Computed values

r2SCAN molecular dynamics gives one impact of a neutral 25 eV He atom on uncovered W(100) substrate (incident along the normal, on a line that passes 0.35 Å from W 1.5 Å below the top and 1.87 Å from W 3.1 Å below the top, slab at 0 K, depths below the host's highest atom, negative above it) (remark: one trajectory, not a mean) an E_kin,slab(t = 0.4 fs) of 0.00 eV, an E_kin,slab(t = 2.3 fs) of 0.00 eV, an E_kin,slab(t = 4.1 fs) of 0.00 eV, an E_kin,slab(t = 6.1 fs) of 0.00 eV, an E_kin,slab(t = 8.1 fs) of 0.00 eV and an E_kin,slab(t = 10.2 fs) of 0.08 eV.

r2SCAN molecular dynamics gives one impact of a neutral 25 eV Ar atom on Si(100)-(2×1), with one F on each dimer atom (incident along the normal, aimed at a point 0.1 Å from the highest Si atom, on a line that passes 0.59 Å from F 1.5 Å above the top and 0.10 Å from Si at the top, slab at 0 K, depths below the host's highest atom, negative above it) (remark: one trajectory, not a mean) an E_kin,slab(t = 42.2 fs) of 15.54 eV, an E_kin,slab(t = 61.6 fs) of 15.57 eV, an E_kin,slab(t = 103.5 fs) of 11.11 eV, an E_kin,slab(t = 146.3 fs) of 5.20 eV, an E_kin,slab(t = 215.3 fs) of 6.40 eV and an E_kin,slab(t = 247.4 fs) of 8.39 eV.

r2SCAN molecular dynamics gives one impact of a neutral 5 eV H atom on fluorinated monoclinic HfO2(-111), with 18.3 F per nm² (incident along the normal, aimed at a point 0.1 Å from the highest Hf atom, on a line that passes 0.54 Å from F 1.8 Å above the top and 0.10 Å from Hf at the top, slab at 0 K, depths below the host's highest atom, negative above it) (remark: the total energy wasn't well conserved; one trajectory, not a mean) an E_kin,slab(t = 11.8 fs) of 0.46 eV, an E_kin,slab(t = 14 fs) of 0.51 eV, an E_kin,slab(t = 21 fs) of 0.36 eV, an E_kin,slab(t = 27.9 fs) of 0.32 eV, an E_kin,slab(t = 34.8 fs) of 0.42 eV and an E_kin,slab(t = 41.4 fs) of 0.45 eV.

r2SCAN molecular dynamics gives one impact of a neutral 48 eV Ar atom on graphite(0001) (incident along the normal, aimed at a point 0.1 Å from the highest C atom, on a line that passes 0.10 Å from C at the top and 1.36 Å from C at the top, slab at 0 K, depths below the host's highest atom, negative above it) (remark: one trajectory, not a mean) an E_kin,slab(t = 39.2 fs) of 17.07 eV, an E_kin,slab(t = 75 fs) of 16.16 eV, an E_kin,slab(t = 88.9 fs) of 19.05 eV, an E_kin,slab(t = 102.8 fs) of 16.76 eV, an E_kin,slab(t = 128.6 fs) of 17.81 eV and an E_kin,slab(t = 140.9 fs) of 22.79 eV.

r2SCAN molecular dynamics predicts that one impact of a neutral 25 eV Xe atom on single layer of MoS2 (normal incidence, impact parameters 1.44 and 1.89 Å to two top-layer S atoms, slab at 0 K, depth measured from the topmost host atom, positive inward) (remark: one trajectory, not a mean) has an E_kin,slab(t = 308.3 fs) of 5.94 eV.

r2SCAN molecular dynamics predicts that one impact of a neutral 6.8 eV Xe atom on uncovered Pt(111) substrate (incidence angle 30° from the surface normal, impact parameters 1.91 and 0.58 Å to two top-layer Pt atoms, slab at 0 K, depth measured from the topmost host atom, positive inward) (remark: one trajectory, not a mean) has an E_kin,slab(t = 1.3 fs) of 0.00 eV, an E_kin,slab(t = 24 fs) of 0.00 eV, an E_kin,slab(t = 44.4 fs) of 0.00 eV, an E_kin,slab(t = 64.9 fs) of 0.00 eV, an E_kin,slab(t = 86.6 fs) of 0.08 eV and an E_kin,slab(t = 119.7 fs) of 1.66 eV.

r2SCAN molecular dynamics gives one impact of a neutral 25 eV Ar atom on NH2- and NH-terminated a-Si3N4 (rearranged structure) (incident along the normal, aimed at a point 0.1 Å from the highest Si atom, on a line that passes 0.60 Å from H 0.7 Å above the top and 0.66 Å from N at the top, slab at 0 K, depths below the host's highest atom, negative above it) (remark: the total energy wasn't well conserved; one trajectory, not a mean; a learned potential made the glass) an E_kin,slab(t = 36.8 fs) of 13.07 eV, an E_kin,slab(t = 50.7 fs) of 7.86 eV, an E_kin,slab(t = 80.8 fs) of 8.74 eV, an E_kin,slab(t = 108.7 fs) of 8.91 eV, an E_kin,slab(t = 153.9 fs) of 7.10 eV and an E_kin,slab(t = 174.7 fs) of 8.25 eV.

r2SCAN molecular dynamics predicts that one impact of a neutral 25 eV Ar atom on initially bare Cu(111), after adding 9.1 Cl per nm² (incident along the normal, on a line that passes 0.30 Å from Cu 0.5 Å below the top and 1.30 Å from Cu 2.5 Å below the top, slab at 0 K, depths below the host's highest atom, negative above it) (remark: one trajectory, not a mean) has an E_kin,slab(t = 1.2 fs) of 0.00 eV, an E_kin,slab(t = 7.1 fs) of 0.00 eV, an E_kin,slab(t = 13 fs) of 0.00 eV, an E_kin,slab(t = 19 fs) of 0.01 eV, an E_kin,slab(t = 25.1 fs) of 0.11 eV and an E_kin,slab(t = 30.8 fs) of 6.51 eV.

r2SCAN molecular dynamics gives one impact of a neutral 25 eV H atom on amorphous SiO2 slab bearing 1.4 free OH groups per square nanometer (incident along the normal, aimed at a point 0.1 Å from the highest Si atom, on a line that passes 1.28 Å from O at the top and 1.96 Å from H 0.1 Å above the top, slab at 0 K, depths below the host's highest atom, negative above it) (remark: the pseudopotentials make the closest collision's repulsion too low; one trajectory, not a mean; a learned potential made the glass) an E_kin,slab(t = 5.7 fs) of 2.65 eV, an E_kin,slab(t = 6.8 fs) of 2.72 eV, an E_kin,slab(t = 7.7 fs) of 2.50 eV, an E_kin,slab(t = 8.7 fs) of 2.20 eV, an E_kin,slab(t = 9.7 fs) of 1.89 eV and an E_kin,slab(t = 50 fs) of 1.27 eV.

r2SCAN molecular dynamics predicts that one impact of a neutral 25 eV Ne atom on GaN(0001), with three Cl for every four top Ga atoms (incident along the normal, on a line that passes 1.42 Å from Cl 1.8 Å above the top and 0.16 Å from Ga 0.1 Å below the top, slab at 0 K, depths below the host's highest atom, negative above it) (remark: one trajectory, not a mean) has an E_kin,slab(t = 28.7 fs) of 4.15 eV, an E_kin,slab(t = 33.6 fs) of 6.06 eV, an E_kin,slab(t = 44.5 fs) of 7.26 eV, an E_kin,slab(t = 68.6 fs) of 6.88 eV, an E_kin,slab(t = 91.6 fs) of 5.75 eV and an E_kin,slab(t = 105.5 fs) of 5.12 eV.

r2SCAN molecular dynamics predicts that one impact of a neutral 25 eV Ar atom on uncovered Ru(0001) substrate (arriving at 90° to the surface plane, directed at a point 0.1 Å from the center of the broadest gap among the uppermost atoms, line of approach 1.46 and 1.58 Å from two top ruthenium atoms, target at 0 K, depths beneath the host's outermost atom, negative toward the vacuum) (remark: one trajectory, not a mean) has an E_kin,slab(t = 1.2 fs) of 0.00 eV, an E_kin,slab(t = 7.1 fs) of 0.00 eV, an E_kin,slab(t = 13 fs) of 0.00 eV, an E_kin,slab(t = 19 fs) of 0.01 eV, an E_kin,slab(t = 25.4 fs) of 0.11 eV and an E_kin,slab(t = 31.5 fs) of 1.37 eV.

r2SCAN molecular dynamics gives one impact of a neutral 25 eV Ar atom on bare p(2×2)-reconstructed Si0.5Ge0.5(100) surface with buckled dimers (incidence: normal, impact parameters: 0.80 Å (first-layer Ge) and 1.81 Å (Ge, 1.5 Å deep), slab temperature: 0 K, depth origin: topmost host atom, positive downward) (remark: one trajectory, not a mean) an E_kin,slab(t = 35.9 fs) of 12.31 eV, an E_kin,slab(t = 45.7 fs) of 12.88 eV, an E_kin,slab(t = 74.6 fs) of 10.59 eV, an E_kin,slab(t = 116 fs) of 8.69 eV, an E_kin,slab(t = 143.8 fs) of 5.61 eV and an E_kin,slab(t = 184.7 fs) of 4.65 eV.